Computed values

- a single In adatom on Ge(100)-(2×1), with one H on each dimer atom: transition-state theory on PBEsol with r²SCAN+rVV10's prefactor (remark: the same calculation in r2SCAN+rVV10 missed its lab check on barriers) Γ_hop per path in the second easiest direction at 25 °C 91000 s⁻¹, Γ_hop per path in the second easiest direction at 100 °C 2.3e+06 s⁻¹, Γ_hop per path in the second easiest direction at 250 °C 8.8e+07 s⁻¹, Γ_hop per path in the second easiest direction at 400 °C 6.7e+08 s⁻¹
- SiC in P63mc, wurtzite structure, in tension along [2-1-10], other stresses relaxed: r²SCAN transverse strain ε_⊥ orthogonal to [0001] and the load under an applied tensile strain of 1% -0.2 %, transverse strain ε_⊥ orthogonal to [0001] and the load under an applied tensile strain of 2.5% -0.5 %, transverse strain ε_⊥ orthogonal to [0001] and the load under an applied tensile strain of 5% -1.0 %, transverse strain ε_⊥ orthogonal to [0001] and the load under an applied tensile strain of 7.5% -1.5 %, transverse strain ε_⊥ orthogonal to [0001] and the load under an applied tensile strain of 10% -2.0 %, transverse strain ε_⊥ orthogonal to [0001] and the load under an applied tensile strain of 12.5% -2.5 %
- zincblende GaP, copper atom occupying a gallium lattice site (CuGa), charge 0, spin 1, about C3v symmetry, nucleus: Cu with 4 P at 2.27 to 2.32 Å, part of the defect and with the most spin: PBEsol on HSE06 geometries (remark: sensitive to the k-mesh) ∫(ρ↑ − ρ↓) dV over the atom's Voronoi cell 0.297 electrons
- BN in F-43m, Be on B's site next to a vacancy of N, charge +1, spin 1/2, about C3v symmetry, nucleus: B with 3 N at 1.49 Å, with the most spin, mean of 3 alike: r²SCAN on HSE06 geometries ¹¹B quadrupolar coupling constant C_Q 3.38 MHz, ∫(ρ↑ − ρ↓) dV over the atom's Voronoi cell 0.196 electrons
- amorphous In-Zn-O with In:Zn = 2:1, O atom (bonded to 4 In; 3.51 Å from the defect) at interstitial H (charge +1; as a hydroxyl; nearest metals Zn at 2.4 Å, In at 2.6 Å, Zn at 2.8 Å, In at 2.9 Å and In at 2.9 Å): r²SCAN (remark: such values missed their lab check; a learned potential made the glass) NQCC C_Q for ¹⁷O -2.03 MHz, quadrupolar asymmetry parameter η_Q 0.50
- gas-phase dissociative electron attachment e⁻ + V(tBu)Cl3 → V(tBu)Cl2 + Cl⁻: PBE0-D3(BJ)//ωB97X-D3(BJ) (remark: not checked against measurements) thermochemical threshold at 0 K -0.09 eV
- net reaction WF6(gas) + 3 HCHO(gas) → W(solid) + 3 CO(gas) + 6 HF(gas): ωB97M(2) with measured sublimation enthalpies (remark: the same calculation in ωB97M-V missed its lab check) ΔH_r at 298 K 2.20 eV
- InGaZnO4 (space group R3m) doped with 1.4×10²¹ cm⁻³ Ge on 11.1% of the Zn sites, crystalline, Ga and Zn in distinct layers, ordered neutral dopants, lattice constants fixed at pristine r2SCAN values, dopant site symmetry m, SOC neglected: HSE06 on r²SCAN geometries (remark: this method missed its lab check) optical effective mass along the c axis (undoped host, rigid bands, same electron concentration) 1.05 m₀, free-carrier optical mass for light polarized perpendicular to c (rigid-band host, equal electron concentration) 0.514 m₀